First-principles data

| Formula | Symmetry | Functional | Volume [Å³ per atom] |
|---|---|---|---|
| intermetallic Mg2NiCu | Fm-3m | DFT-LDA | 13.7 |